Calculated properties

Formula & System & Method & Remark & Isotropic C$\bar{1}$3 hyperfine coupling of the atom with the most spin at charge state +1 [MHz] \\
\hline
interstitial C near the interface of SiO2 on the polar faces of 4H-SiC (model 3) & 1.9 Å into the 4H-SiC from interface 1, the Si face, (0001), of 4H-SiC against SiO2, bonded to 1 C + 2 Si at charge +2, bonded to 4 Si at charge -2 & HSE06 & one site in one model; its depth differs with its charge; this method missed its lab check & 43.1 \\